Calculated properties

transition-state theory on rev-vdW-DF2//r2SCAN+rVV10 run on clean TiN (100) facet, reaction [C11H19O2]* + Ru(EtCp)2 → EtCp* + [C11H19O2]Ru(EtCp)* (Ru(EtCp)2 = bis(ethylcyclopentadienyl)ruthenium) at a full inhibitor layer of 2,2,6,6-tetramethyl-3,5-heptanedione (enol) (bound by Hthd → C11H19O2* + ½ H2; 1.7 per nm²), less one molecule per cell,, supercell area 1.78 nm², p_gas = 10 Pa (remark: not checked against measurements; from a constrained structure, not a true saddle; its electronic state is in doubt; the final products' energy is unknown; with estimated vibrations) finished: log10 of the net rate per site in s⁻¹ at 150 °C, ignoring competing reactions = -53.8, log10 of the net rate per site in s⁻¹ at 250 °C, ignoring competing reactions = -43.8, log10 of the net rate per site in s⁻¹ at 350 °C, ignoring competing reactions = -36.9
transition-state theory on r2SCAN+rVV10 run on HfO2 (amorphous, bare surface), reaction [C6H5N]H* + Hf(NMe2)4 → [C6H5N]Hf(NMe2)3* + HNMe2 (Hf(NMe2)4 = tetrakis(dimethylamido)hafnium) at a full inhibitor layer of aniline (bound by aniline → C6H6N* + H*; 1.7 per nm²), supercell area 1.19 nm², p_gas = 10 Pa (remark: not checked against measurements; one patch of a glass that a learned potential made; with estimated vibrations) finished: log10 of the net rate per site in s⁻¹ at 150 °C, ignoring competing reactions = -11.0, log10 of the net rate per site in s⁻¹ at 250 °C, ignoring competing reactions = -8.9, log10 of the net rate per site in s⁻¹ at 350 °C, ignoring competing reactions = -8.4
optB88-vdW//r2SCAN+rVV10 run on (2×1) oxygen-covered W(110) surface (½ ML in threefold sites), reaction Hf(NMe2)4 → C8H23HfN4* + H* (by C-H scission, on the surface's metal atoms; Hf(NMe2)4 = tetrakis(dimethylamido)hafnium) at a full inhibitor layer of aniline (bound by aniline → C6H6N* + ½ H2; 3.5 per nm²), less one molecule per cell,, 1.70 nm² periodic slab model (remark: not checked against measurements; a product has no bond to the surface, and might desorb) finished: reaction energy with the products still adsorbed, referenced to the separated reactants = -1.00 eV
transition-state theory on rev-vdW-DF2//r2SCAN+rVV10 run on amorphous SiO2 surface with an OH density of 4.1 nm⁻², reaction O-[C3H9Si]* + Al(iBu)3 → O-Al(iBu)2* + [C3H9Si]iBu (Al(iBu)3 = triisobutylaluminium) at a full inhibitor layer of (dimethylamino)trimethylsilane (bound by SiMe3(NMe2) + H* → SiC3H9* + C2H7N; 2.8 per nm²), less one molecule per cell,, supercell area 1.45 nm², p_gas = 10 Pa (remark: not checked against measurements; one patch of a glass that a learned potential made; the slab has a lower form; with estimated vibrations) finished: log10 of the forward rate constant from the adsorbed state (s⁻¹) at 250 °C = -10.8
r2SCAN+rVV10 run on clean (0001) facet of Ru, bis(cyclopentadienyl)dimethylhafnium adsorbed on a full inhibitor layer of 3-hexyne (bound by hexyne → C6H9* + ½ H2; 3.2 per nm²), 1.57 nm² periodic slab model finished: shortest H···H distance between the molecule and an inhibitor = 2.20 Å, z(Hf, precursor) − z(top heavy atom, undisturbed layer) = 3.4 Å, Bader net charge of the adsorbate = 0.00 e
RPBE//r2SCAN+rVV10 run on clean (111) facet of Cu, reaction Ru(acac)3 → C15H20O6Ru* + H* (by C-H scission; Ru(acac)3 = tris(acetylacetonato)ruthenium), 1.48 nm² periodic slab model (remark: r2SCAN+rVV10 missed its lab check on barriers) finished: apparent barrier (transition state vs. separated reactants) = 3.61 eV
transition-state theory on r2SCAN+rVV10 run on Si(100)-(2×1), with one OH and one H on each dimer, and every OH on the same side of the row, methoxo(methyl)bis(methylcyclopentadienyl)hafnium adsorbed, 1.18 nm² cell (remark: not checked against measurements) finished: Ea(molecular desorption, 250 °C) in the Arrhenius rate law = 0.96 eV, log10 of the attempt frequency for molecular desorption in s⁻¹ at 250 °C = 20.2, lg(k_des/s⁻¹), molecular desorption, T = 150 °C = 8.7, lg(k_des/s⁻¹), molecular desorption, T = 250 °C = 10.9, lg(k_des/s⁻¹), molecular desorption, T = 350 °C = 12.4